amorphous Si–C–O–H (9 at.% Si, 60 at.% C, 8 at.% O and 23 at.% H, mass density 2.259 g cm⁻³)
functional: r2SCAN+rVV10
remark: a learned potential made the glass
harmonic heat capacity (100 K): 0.194 J/(g K)
harmonic heat capacity (150 K): 0.354 J/(g K)
harmonic heat capacity (200 K): 0.517 J/(g K)
harmonic heat capacity (250 K): 0.677 J/(g K)
harmonic heat capacity (300 K): 0.829 J/(g K)
harmonic heat capacity (400 K): 1.10 J/(g K)

amorphous Zr54Al23Sc23 oxide
functional: r2SCAN+rVV10
remark: a learned potential made the glass
harmonic heat capacity (100 K): 0.188 J/(g K)
harmonic heat capacity (150 K): 0.311 J/(g K)
harmonic heat capacity (200 K): 0.409 J/(g K)
harmonic heat capacity (250 K): 0.483 J/(g K)
harmonic heat capacity (300 K): 0.537 J/(g K)
harmonic heat capacity (400 K): 0.607 J/(g K)

amorphous Si-Sr-O-N (cation ratio Si:Sr = 84:16, N/(N+O) = 0.74)
functional: r2SCAN+rVV10
remark: a learned potential made the glass
harmonic heat capacity (500 K): 0.810 J/(g K)
harmonic heat capacity (600 K): 0.863 J/(g K)

amorphous Y64Hf36 oxide
functional: r2SCAN+rVV10
remark: a learned potential made the glass
harmonic heat capacity (100 K): 0.154 J/(g K)
harmonic heat capacity (150 K): 0.231 J/(g K)
harmonic heat capacity (200 K): 0.288 J/(g K)
harmonic heat capacity (250 K): 0.328 J/(g K)
harmonic heat capacity (300 K): 0.357 J/(g K)
harmonic heat capacity (400 K): 0.392 J/(g K)

amorphous Si-Al-O-N (cation ratio Si:Al = 89:11, N/(N+O) = 0.65)
functional: r2SCAN+rVV10
remark: a learned potential made the glass
harmonic heat capacity (100 K): 0.181 J/(g K)
harmonic heat capacity (150 K): 0.335 J/(g K)
harmonic heat capacity (200 K): 0.476 J/(g K)
harmonic heat capacity (250 K): 0.599 J/(g K)
harmonic heat capacity (300 K): 0.703 J/(g K)
harmonic heat capacity (400 K): 0.859 J/(g K)

amorphous In–Si–Te (17 at.% In, 22 at.% Si and 61 at.% Te)
functional: r2SCAN+rVV10
remark: a learned potential made the glass
harmonic heat capacity (500 K): 0.236 J/(g K)
harmonic heat capacity (600 K): 0.237 J/(g K)

amorphous hafnium silicon oxide (Hf₀.₈₃Si₀.₁₇O₂)
functional: r2SCAN+rVV10
remark: a learned potential made the glass
harmonic heat capacity (100 K): 0.122 J/(g K)
harmonic heat capacity (150 K): 0.182 J/(g K)
harmonic heat capacity (200 K): 0.230 J/(g K)
harmonic heat capacity (250 K): 0.267 J/(g K)
harmonic heat capacity (300 K): 0.294 J/(g K)
harmonic heat capacity (400 K): 0.331 J/(g K)

amorphous TaZrSiOx (Ta:Zr:Si = 65:27:8)
functional: r2SCAN+rVV10
remark: a learned potential made the glass
harmonic heat capacity (500 K): 0.399 J/(g K)
harmonic heat capacity (600 K): 0.414 J/(g K)

amorphous Ge50Ta50 oxide
functional: r2SCAN+rVV10
remark: a learned potential made the glass
harmonic heat capacity (100 K): 0.155 J/(g K)
harmonic heat capacity (150 K): 0.226 J/(g K)
harmonic heat capacity (200 K): 0.282 J/(g K)
harmonic heat capacity (250 K): 0.325 J/(g K)
harmonic heat capacity (300 K): 0.358 J/(g K)
harmonic heat capacity (400 K): 0.403 J/(g K)

amorphous Ni–Mo–Si (56 at.% Ni, 21 at.% Mo and 23 at.% Si)
functional: r²SCAN
remark: a learned potential made the glass
harmonic heat capacity (100 K): 0.212 J/(g K)
harmonic heat capacity (150 K): 0.292 J/(g K)
harmonic heat capacity (200 K): 0.336 J/(g K)
harmonic heat capacity (250 K): 0.362 J/(g K)
harmonic heat capacity (300 K): 0.377 J/(g K)
harmonic heat capacity (400 K): 0.395 J/(g K)

amorphous As–Se (13 at.% As and 87 at.% Se)
functional: r2SCAN+rVV10
remark: a learned potential made the glass
harmonic heat capacity (500 K): 0.312 J/(g K)
harmonic heat capacity (600 K): 0.314 J/(g K)

amorphous SiN (atomic ratio Si:N = 86:14, mass density 2.344 g cm⁻³)
functional: r2SCAN+rVV10
remark: a learned potential made the glass
harmonic heat capacity (100 K): 0.274 J/(g K)
harmonic heat capacity (150 K): 0.443 J/(g K)
harmonic heat capacity (200 K): 0.570 J/(g K)
harmonic heat capacity (250 K): 0.662 J/(g K)
harmonic heat capacity (300 K): 0.727 J/(g K)
harmonic heat capacity (400 K): 0.808 J/(g K)

amorphous Ga–Sb–Se (5 at.% Ga, 57 at.% Sb and 38 at.% Se)
functional: r2SCAN+rVV10
remark: a learned potential made the glass
harmonic heat capacity (500 K): 0.240 J/(g K)
harmonic heat capacity (600 K): 0.240 J/(g K)

amorphous ZnGaSnOx (Zn:Ga:Sn = 42:30:28)
functional: r2SCAN+rVV10
remark: a learned potential made the glass
harmonic heat capacity (100 K): 0.196 J/(g K)
harmonic heat capacity (150 K): 0.286 J/(g K)
harmonic heat capacity (200 K): 0.356 J/(g K)
harmonic heat capacity (250 K): 0.407 J/(g K)
harmonic heat capacity (300 K): 0.445 J/(g K)
harmonic heat capacity (400 K): 0.493 J/(g K)

amorphous Ge–Te–Se (8 at.% Ge, 78 at.% Te and 14 at.% Se)
functional: r2SCAN+rVV10
remark: a learned potential made the glass
harmonic heat capacity (100 K): 0.176 J/(g K)
harmonic heat capacity (150 K): 0.195 J/(g K)
harmonic heat capacity (200 K): 0.202 J/(g K)
harmonic heat capacity (250 K): 0.206 J/(g K)
harmonic heat capacity (300 K): 0.209 J/(g K)
harmonic heat capacity (400 K): 0.211 J/(g K)

amorphous Ge–Sb–Te–Se (11 at.% Ge, 43 at.% Sb, 21 at.% Te and 25 at.% Se)
functional: r2SCAN+rVV10
remark: a learned potential made the glass
harmonic heat capacity (100 K): 0.185 J/(g K)
harmonic heat capacity (150 K): 0.208 J/(g K)
harmonic heat capacity (200 K): 0.218 J/(g K)
harmonic heat capacity (250 K): 0.223 J/(g K)
harmonic heat capacity (300 K): 0.226 J/(g K)
harmonic heat capacity (400 K): 0.229 J/(g K)